[DFT (PBEsol)] Ruddlesden-Popper Sr4Ti3O10 with 1 Sn for Ti in 2 formula units, stress-free, space group C2/m, the ideal Ruddlesden-Popper cell's axes a ≤ b, single domain at 0 K and fixed strain (remark: the same calculation in r2SCAN+rVV10 missed its lab check): mean static dielectric constant ε0 = 114, static dielectric constant along a = 149, static dielectric tensor component εbb = 150, static εr along c = 43.0
[ωB97M-V/SMD//B3LYP-D4] Si–N bond cleavage in Si(NH2)3-N(SiH3)2 (a silicon nitride cluster model) by HF2⁻ with NH4⁺ in aqueous solution, microsolvated by 3 additional H2O, c(preassociated etchant) = 1 mol/L, associative path (remark: this method missed its lab check; probably overstates the barrier, as another protonated group would leave first; a lower path may exist; ωB97M-V's Si-N barriers are far below those from measured etch rates): ΔG‡ component at 25 °C from the electronic energy in vacuum = 115.6 kJ/mol, solvation contribution to the Gibbs free energy of activation (implicit solvent, 25 °C) = 4.4 kJ/mol, zero-point component ΔE_ZPE of the Gibbs activation energy at 25 °C = -13.9 kJ/mol, thermal enthalpy contribution to the Gibbs free energy of activation at 25 °C = 0.8 kJ/mol, ΔG‡ − ΔH‡ at 25 °C (entropic term, −TΔS‡) = -3.8 kJ/mol
[LAK ΔSCF on r²SCAN geometries] amorphous InGaZnO4 of low density (4.75 g/cm³), O atom (neighbours Ga at 1.81 Å (which has 4 O), Zn at 1.90 Å (4 O), Zn at 1.92 Å (4 O)), defect-free, quenched sample 5 (remark: not checked against measurements; a learned potential made the glass): ΔEB(O 1s) with respect to the pristine-film O average = 0.25 eV
[B2GP-PLYP-D3(BJ)//ωB97X-D3(BJ)] reaction Li(OAc)(g) + e⁻ → Li⁺(g) + OAc(g) + 2e⁻ (remark: not checked against measurements): thermochemical threshold at 0 K = 10.59 eV
[r²SCAN on HSE06 geometries] diamond cubic Si, complex formed by a substitutional C impurity and N in an interstitial position, charge 0, spin 1/2, about C1 symmetry, nucleus: Si with 4 Si at 2.36 to 2.45 Å, 3.37 Å from the atom with the most spin: ∫(ρ↑ − ρ↓) dV over the atom's Voronoi cell = 0.038 electrons
[HSE06 on r²SCAN geometries] P-substituted SiGe (F-43m, 3.7% P occupancy on the Si site, 8.7×10²⁰ cm⁻³), ordered-alloy model without spin-orbit coupling, periodic arrangement of neutral dopant atoms, undoped bulk r2SCAN cell dimensions (remark: this method missed its lab check): optical effective mass of electrons m*_opt = 0.378 m_0, bare plasma frequency ωp = 1.78 eV
[RPBE-D3//r²SCAN+rVV10] CO adsorbed on unsupported graphene, adsorbed as the whole molecule, 0.77 per square nanometre: energy of adsorption, negative when adsorption is favorable = -0.13 eV
[PBEsol on HSE06 geometries] α-quartz SiO2 (P3221), Ag on Si's site, charge 0, spin 1/2, about C2 symmetry, nucleus: Ag with 4 O at 1.89 to 2.05 Å, part of the defect, 2.05 Å from the atom with the most spin (remark: HSE06, which gave the structure, may spread the hole too far): ∫(ρ↑ − ρ↓) dV over the atom's Voronoi cell = 0.227 electrons
[RPBE//rev-vdW-DF2] dissociation of surface-bound cyclo[CH(SiI2)CHCHCHCH] into cyclo[CH(SiI)CHCHCHCH]* and I* on NiSi2(111) terminated by Si: activation barrier relative to the adsorbed reactant = 0.57 eV
[RPBE] Zn segregant at the Ta-terminated Cu(111)/WC-type TaN(0001) coincidence interface, solute coverage 1 atom per 0.66 nm², 4:3 coincidence cell, 30° rotation, TaN strained -0.6% and -0.6% (remark: the same calculation in r2SCAN missed its lab check; an idealized interface, with no sites tried inside the TaN; the conductor would break within itself first): Rice-Wang embrittlement energy per solute atom, signed negative for embrittlers and positive for cohesion enhancers, solute ending up on the Cu fracture surface = -0.16 eV
[HSE06 on r²SCAN geometries] In-Ga-Zn oxide (amorphous, 1:1:2 metal atomic ratio), Zn atom (bonded to 5 O; 3.86 Å from the defect) at interstitial H (charge -1; as a hydroxyl; nearest metals Zn at 2.3 Å, Zn at 2.5 Å, Zn at 2.6 Å, In at 2.9 Å and Zn at 2.9 Å) (remark: such values missed their lab check; a learned potential made the glass; it may ionize in a larger cell; metals trap two of the electrons, and in HSE06 such forms are almost never as stable as charge +1; includes a lasting rearrangement of the glass): ⁶⁷Zn C_Q = 27.0 MHz
[r²SCAN+rVV10//rev-vdW-DF2] the reaction MoO2Br2* → MoO2Br* + Br* on Mo(110) precovered with 10.7 NH per nm², 1.12 nm² cell (remark: the same calculation in rev-vdW-DF2 missed its lab check on clean surfaces' barriers; the layer rearranges into a higher form than its reference, and a lower one may exist; the barrier may be far too high, as the path may not begin at the reactant's lowest pose; the saddle has no imaginary mode on a rigid slab): activation barrier relative to the adsorbed reactant = 0.87 eV
[scalar-relativistic Hartree-Fock] single gas-phase pair of neutral Al and Mn atoms, lowest state found, E(AB) − E(A) − E(B) (remark: not checked against measurements): interatomic potential energy U(r) at r = 0.45 Å = 914.5 eV, interatomic potential energy U(r) at r = 0.5 Å = 677.5 eV, interatomic potential energy U(r) at r = 0.6 Å = 402.0 eV, interatomic potential energy U(r) at r = 0.7 Å = 256.2 eV, interatomic potential energy U(r) at r = 0.8 Å = 165.8 eV, interatomic potential energy U(r) at r = 0.9 Å = 105.1 eV
[r2SCAN meta-GGA] Ru-site Au in amorphous Ru50Ta50, site-averaged (remark: not checked against measurements; a learned potential made the glass; only 1 site gave a value; sites were chosen for an easy hop of the host's atom): E_bind to an adjacent Ru vacancy (> 0 for attraction) = 0.24 eV, barrier to jump into a neighbouring Ru vacancy = 0.87 eV
[DFT (PBEsol)] B segregant at the Σ3 (111)[1-10] STGB in bcc W, one impurity atom per 0.70 nm² (remark: only its sign in r2SCAN was checked against measurements): Rice-Wang strengthening energy per solute atom (positive = strengthening, negative = embrittling), solute in its most stable site on either fracture surface = 1.24 eV
[r2SCAN meta-GGA] Rh2Ge (Pnma), r2SCAN structure, axes b < a < c: ballistic conductance per unit area across the (001) plane = 0.543 ×10¹⁵ S/m², ballistic conductance per unit area across the (100) plane = 0.491 ×10¹⁵ S/m², ballistic conductance per unit area across the (010) plane = 0.478 ×10¹⁵ S/m², ballistic conductance per unit area across the (110) plane = 0.486 ×10¹⁵ S/m², ballistic conductance per unit area across the (101) plane = 0.521 ×10¹⁵ S/m², ballistic conductance per unit area across the (011) plane = 0.514 ×10¹⁵ S/m²
[B2GP-PLYP-D3(BJ)//ωB97X-D3(BJ)] the gas-phase dissociative electron attachment e⁻ + HNEtMe → NHEt + CH3⁻, parent molecule: ethylmethylamine (remark: not checked against measurements): thermochemical threshold at 0 K = 3.38 eV
[RPBE//rev-vdW-DF2] adsorbed CH3 on Rh(111) (remark: the same calculation in rev-vdW-DF2 missed its lab check): Ead (negative = bound) = -1.41 eV, ΔE_form (ref. CH4(g) and H2(g)) = 0.96 eV
[r²SCAN+rVV10//rev-vdW-DF2] the reaction Ta(CH3)F4* + H* → TaF4* + CH4* on Al-terminated Al3Ta(110) (remark: this method puts whole depositions too far uphill): ΔEr (each adsorbed species calculated separately) = -0.55 eV
[r²SCAN+rVV10] amorphous Al3O3N, one H2 molecule, at one cell's bottleneck, in a ring of 5 Al, 1 N and 4 O atoms, centred 1.87 Å from the nearest atom of the undisturbed glass, closest contact H to O 2.02 Å, at the transition state (remark: a learned potential made the glass; bonds of the glass change; for the intact gas, which may also react with the glass): Bader charge q_mol of the molecule = -0.04 e, bond distance within the molecule = 0.738 Å, Δr_max of the host atoms = 1.47 Å, strain energy stored in the glass = 0.82 eV, residual strain energy after gas removal = 0.59 eV
[r²SCAN ΔSCF] amorphous In-Zn oxide (In:Zn = 5:1), nearest metal to an H on metal at an O vacancy holding one H (charge +1) (remark: not checked against measurements; a learned potential made the glass; without the cell's charged background, about 0.2 eV higher per unit of positive charge): In 3d core-level shift (CLS) averaged over 4 In sites and referenced to the mean In binding energy in the defect-free film = 0.25 eV, minimum In 3d core-level shift (CLS) across 4 In sites, referenced to the mean In binding energy in the defect-free film = -0.24 eV, In 3d core-level binding energy shift relative to the In average in the defect-free film (maximum over 4 sites where the atom is In) = 0.44 eV
[rev-vdW-DF2//PBE0-D3(BJ)] gas-phase reaction cyclo[CH(SiH3)CHCHCHCH] → CpH + SiH2 (remark: not checked against measurements): heat of reaction, ΔH, at 298 K = 240.2 kJ/mol
[HSE06 hybrid DFT] beta-Si3N4 (P63/m), Rh on Si's site, net spin 3 μB at charge -2 and 2 μB at charge -3, in a metastable form at charge -3 (remark: one charge is never the lowest (negative U); from an extrapolated curve; such barriers missed their lab check, and real ones can be far lower): height of the crossing point above the initial-state minimum in the configuration coordinate diagram, electron capture at q = -2 = 0.02 eV
[r²SCAN+rVV10] isolated slab with 6 metal-atom layers built from bulk P21/c Hf0.5Zr0.5O2 in the (010) orientation, layer-by-layer Hf/Zr alternation, 2 O-to-NH substitution(s) per surface in a 27 Å² cell (remark: not checked against measurements): in-plane surface stress τ in the direction of the 5.11 Å cell vector (positive in tension) = -1.97 N/m, surface stress ⊥ 5.11 Å cell edge (+ tensile, − compressive) = 1.65 N/m, magnitude of the surface shear stress along the 5.11 Å cell edge = 0.98 N/m
[r²SCAN+rVV10] polar orthorhombic (Pca21) ZrO2 with Ti on 18.8% of the cation sites, stress-free, one quasi-random Zr26Ti6O64 cell, uniform polarization reversal through the tetragonal structure (remark: not checked against measurements): activation barrier for ferroelectric switching = 27.7 meV per formula unit, ΔE(reversed − initial), same dopant site occupancy = -1.2 meV per formula unit, Psp (half the switching charge along c) = 48.8 μC/cm²
[ωB97M-V/SMD//B3LYP-D4] aqueous cleavage of the Si-O bond of Si(CH=CH2)(OH)2-OSiH3 (a cluster model of a low-k film or a silane's monolayer) by water (helped by H3PO4), plus 3 explicit H2O, etchant conc. 1 M, proceeding associatively (remark: this method missed its lab check): complexation free energy at 25 °C (reactant complex minus separated reactants) = 12.8 kJ/mol, G_rel of the 1st TS (forming Si–O bond, 25 °C, zero at separated reactants) = 68.5 kJ/mol, Gibbs free energy of the first intermediate (adduct) relative to the separated reactants at 25 °C = 65.3 kJ/mol, G(INT2, adduct) − G(separated reactants) at 25 °C = 87.9 kJ/mol, ΔG‡ for Si-O cleavage with H transfer via TS3 measured from the separated reactants at 25 °C = 90.4 kJ/mol, ΔG of the product complex vs. separated reactants (25 °C) = 45.6 kJ/mol
[r2SCAN meta-GGA] cubic NiAl (Pm-3m, No. 221), relaxed [100] tensile loading at a fixed hydrostatic pressure of 4 GPa, with the pressurized crystal as the stress and strain reference (remark: past the first instability in r2SCAN): shortest Ni–Ni bond length at peak stress among bonds present in the unstrained crystal = 2.5 Å, length of the longest original Ni–Ni bond at the stress maximum = 4.62 Å, shortest Al–Al bond length at peak stress among bonds present in the unstrained crystal = 2.5 Å, length of the longest original Al–Al bond at the stress maximum = 4.62 Å, smallest nickel–aluminum separation at maximum stress between atoms that were neighbours at zero strain = 2.91 Å, max. Ni-Al interatomic distance at max. stress (zero-strain neighbor list) = 2.91 Å
[LAK on r²SCAN geometries] In-Ga-Zn oxide (amorphous, 2:2:1 metal atomic ratio), Ga atom (bonded to 5 O at 1.88 to 2.09 Å), melt-quench model no. 1, without defects (remark: such values missed their lab check; a learned potential made the glass): nuclear quadrupole coupling constant C_Q of ⁷¹Ga = -6.4 MHz
[PBE0-D3(BJ)//ωB97X-D3(BJ)] gaseous ZnMe(SiMe3), name: methyl(trimethylsilyl)zinc (remark: not checked against measurements): VIE = 8.06 eV, adiabatic ionization potential = 7.52 eV
[HSE06 on r²SCAN+rVV10 geometries] cubic rocksalt (B1) GaN with 25% scandium substitution on the cation sublattice, relaxed lattice parameters and positions (zero stress), one Ga36Sc12N48 SQS, no configurational averaging (remark: not checked against measurements): valence band top measured from that of the wurtzite phase, using anion alignment = 0.47 eV, CBM offset from the wurtzite phase with alignment at the anions = -0.17 eV
[ωB97M-V//ωB97X-D3(BJ)] gaseous In(C5Me5)Me, name: methyl(pentamethylcyclopentadienyl)indium (remark: not checked against measurements; a structure keeps a stray imaginary mode): adiabatic EA with rearrangement of the anion = 1.66 eV, anion vertical detachment energy (after anion rearrangement) = 2.41 eV
[HSE06 + Boltzmann transport with a constant mean free path] tetragonal Ta3Ru5B2 (P4/mbm, No. 127), r2SCAN-optimized geometry (remark: the same calculation in r2SCAN missed its lab check; so anisotropic that a polycrystal's value can lie far from the mean): effective carrier density derived from the magnitude of the averaged Hall coefficient at 295 K = 0.188 ×10²² cm⁻³